DFT results

compound & case & method & remark & log10 of the rate constant of crossing the barrier in s⁻¹ (from the adsorbed state, 25 °C) & log10 of the rate constant of crossing the barrier in s⁻¹ (from the adsorbed state, 250 °C) & log10 of the rate constant of crossing the barrier in s⁻¹ (from the adsorbed state, 600 °C) \\
\hline
a-SiO$_{2}$ surface, OH coverage 4.1 nm⁻² & etch step (*O)SiF3 + HF(g) → *OH + SiF4(g) (HF breaking the last Si-O back bond; once the site has reacted with 2 HF), site with one Si atom initially bonded to three F (1.56, 1.57, 1.57 Å) and one O (1.60 Å), 1.45 nm² surface cell & transition-state theory on rev-vdW-DF2//r²SCAN+rVV10 & r2SCAN+rVV10 missed its lab check on barriers; a lower path may exist; one patch of a glass that a learned potential made; one site of one small amorphous model; the surface is metastable, as it has a lower form & -8.5 & 0.4 & 5.1 \\